We ran r2SCAN+U+rVV10 on orthorhombic TiMnBr₅ (C222₁) and found that its magnetic moment per atom is 0.00 μB per atom. We ran HSE06 hybrid DFT on trigonal PbSr₂S₃ (P-3m1) and found that its calculated minimum direct band gap is 2.77 eV. When tetragonal FeNiN (P4/mmm) is calculated with r2SCAN meta-GGA, the density is 7.31 g/cc, the decomposition energy (negative if stable) is 96 meV atom⁻¹, the cohesive energy is 4.73 eV per atom and the DOS at EF is 0.58 per eV per atom. When monoclinic Mn₃Cu₂O₈ (C2/m) is calculated with r2SCAN+U, the density is 5.33 g/cc and the decomposition energy (negative if stable) is 9 meV atom⁻¹. In experiments on Mn3Cu2O8 (C2/m), the density is 5.23 g/cm³ (monoclinic, single crystal, directly measured density, not X-ray). When tetragonal Pd₂MgGd₂ (P4/mbm) is calculated with r2SCAN meta-GGA, the formation energy from the elements is -0.72 eV per atom. We ran GGA-PBE on HfTa4VO3 (Pmn21) and found that its density is 12.76 g/cc, its decomposition energy (negative if stable) is 145 meV atom⁻¹, its cohesive energy is 7.44 eV per atom and its DOS at EF is 0.58 per eV per atom. When orthorhombic GdBaTe₂I (Pnma) is calculated with r2SCAN+rVV10, the density is 5.77 g/cc and the cohesive energy is 4.39 eV per atom. When monoclinic WHgSr₂O₆ (P2₁/c) is calculated with r2SCAN meta-GGA, the mean atomic volume is 14.2 Å³/atom. When orthorhombic LuTl₂NaF₆ (Pmma) is calculated with r2SCAN meta-GGA, the magnetic moment per atom is 0.00 μB per atom. We ran r2SCAN+U on trigonal CrCo₃Li₄O₈ (P-3m1) and found that its frozen-geometry energy gain of ferromagnetic over antiparallel order is -120.8 meV per magnetic atom, its change in E_AFM − EFM per 1% volume expansion is 5.39 meV per magnetic atom, its relative volume excess of the ferromagnetic state over the antiparallel spin state is 0.43 % and its ratio of local moment magnitudes in the ferromagnetic state to those in the antiferromagnetic state is 1.02. When hexagonal BeNaSb (P-6m2) is calculated with HSE06 hybrid DFT, the calculated band-gap energy is 0.46 eV. When tetragonal VBeCsS₄ (I-4) is calculated with r2SCAN+rVV10, the bulk elastic modulus is 21 GPa. When tetragonal NiCoLaP₂ (I-4m2) is calculated with r2SCAN meta-GGA, the bulk elastic modulus is 120 GPa. When cubic HfNaRbF₆ (F-43m) is calculated with r2SCAN meta-GGA, the mean atomic volume is 17.5 Å³/atom. We ran r2SCAN, harmonic on LiBO2 (Cmc21) and found that its r2SCAN frequency of the lowest optical mode at Γ (negative values denote imaginary frequencies) is 70 cm^-1, its highest zone-centre mode frequency from r²SCAN, neglecting LO–TO splitting is 1496 cm^-1, its min. cell-doubling phonon freq. (r2SCAN, imaginary as negative) is -22 cm^-1, its r²SCAN minimum phonon frequency (negative if imaginary, otherwise set to 0) is -22 cm^-1 and its maximum phonon energy ħω_max (r²SCAN) is 1602 cm^-1. When orthorhombic MoF₃ (Pnma) is calculated with r2SCAN meta-GGA, the formation energy from the elements is -2.58 eV per atom. When Na2ReO4Cl (P-4) is calculated with r2SCAN meta-GGA, the formation energy from the elements is -1.87 eV per atom. We ran r2SCAN meta-GGA on Cu4Mn3ThO12 (Im-3) (remark: the magnetic order is undecided) and found that its magnetic moment per atom is 0.00 μB per atom. When orthorhombic NiZnKF₇ (Imma) is calculated with r2SCAN meta-GGA, the density is 3.57 g/cc, the decomposition energy (negative if stable) is 28 meV atom⁻¹ and the cohesive energy is 3.62 eV per atom. We ran r2SCAN+U on SrCaFeNbO6 (F-43m) and found that its largest local moment is 4.00 μB, its magnetisation μ0M is 0.00 T and its energy of the lowest non-ferromagnetic order relative to the ferromagnetic state is -29 meV per magnetic atom. We ran r2SCAN+rVV10 on triclinic AgLu₅Se₈ (P-1) and found that its magnetic moment per atom is 0.00 μB per atom. We ran r2SCAN meta-GGA on EuSeO4 (I41/a) and found that its calculated band-gap energy is 0.00 eV. When monoclinic EuB₂O₂F₄ (C2) is calculated with r2SCAN meta-GGA (remark: the magnetic order is undecided), the magnetic moment per atom is 0.78 μB per atom. When monoclinic ScNa₃I₂Br₄ (C2/c) is calculated with HSE06 hybrid DFT, the calculated band-gap energy is 3.97 eV. When tetragonal Mn₄BeSe₅ (I-4) is calculated with r2SCAN+rVV10, the density is 4.53 g/cc, the decomposition energy (negative if stable) is 38 meV atom⁻¹ and the cohesive energy is 4.02 eV per atom. When hexagonal NaK₅P₂ (P-6m2) is calculated with evGW0, the calculated band-gap energy is 1.15 eV. When tetragonal Ni₂La₂Li₅N₄ (I4/mmm) (double counting: following, kelvin: 600) is calculated with PBEsol+DMFT at 600 K, paramagnetic, the band gap of the paramagnetic state from DMFT is 0.0 eV, the correlation-induced mass enhancement calculated with DMFT is 1.8, the linear specific-heat coefficient γ (DMFT, per f.u.) is 35.5 mJ/(mol K²), the largest dynamically screened local magnetic moment along a single axis in the paramagnetic phase (DMFT) is 0.4 μB and the highest DMFT-calculated instantaneous local moment along the quantization axis is 1.00 μB. When trigonal Be₂CaSb₂ (P-3m1) is calculated with r2SCAN+rVV10, the density is 4.57 g/cc and the cohesive energy is 3.51 eV per atom. When LiMnNiSi (P-3m1) is calculated with r2SCAN meta-GGA, the mean atomic volume is 13.8 Å³/atom. We ran r2SCAN meta-GGA on monoclinic K₂COS₂·2H₂O (C2) and found that its formation energy from the elements is -1.06 eV per atom. We ran r2SCAN+rVV10 on monoclinic SnBaS₂ (C2/c) and found that its magnetic moment per atom is 0.00 μB per atom. We ran HSE06 hybrid DFT on monoclinic ScLaOS₂ (P2₁/m) and found that its calculated band-gap energy is 2.77 eV.